alpha-Ge: calculated and measured properties

C12: calculated: LDA 45.38 GPa; vdW-DF3-opt2 39.5 GPa; SevenNet-l3i5 (machine-learned potential) 43.94 GPa; HSE06 45.5 GPa; r2SCAN 44.13 GPa; PBE0 46.4 GPa; MS2 47.3 GPa; r²SCAN+D4 45.8 GPa; PBEsol+D3(BJ) 47.7 GPa; HSEsol 49.7 GPa; GFN1-xTB (tight binding) 51.98 GPa; AM05 41.6 GPa; PBE 37.26 GPa; PBEsol 44.02 GPa | expt.: 48.3 GPa (diamond, 300 K); 48.23 GPa (single crystal, 298 K)
Electronic dielectric constant: calculated: r2SCAN 17.5; r²SCAN+D3 16.9; HSE06 15.7; r²SCAN, on the r²SCAN+rVV10 structure 17; r²SCAN shifted to the HSE06 gap 15.3; HSEsol 15.4; r²SCAN with independent particles and HSE06's gap, on the r²SCAN structure 15.3; r²SCAN, on the r²SCAN+D4 structure 17; HSE06+D3 14.8 | expt.: 16 (square of refractive index)
Thermal expansion at 300 K: calculated: LDA 5.608 10⁻⁶/K; PBE 7.369 10⁻⁶/K; PET-OMAD-S (machine-learned potential) 5.425 10⁻⁶/K; PBEsol 6.279 10⁻⁶/K; r2SCAN 6.4 10⁻⁶/K | expt.: 6 10⁻⁶/K (diamond cubic, 300 K); 5.7 10⁻⁶/K (cubic); 6.1 10⁻⁶/K (cubic); 5.8 10⁻⁶/K (300 K)